## Ca2Pd3Zn in R-3m
r2SCAN results
lattice constant a: 5.602 Å
lattice constant c: 12.35 Å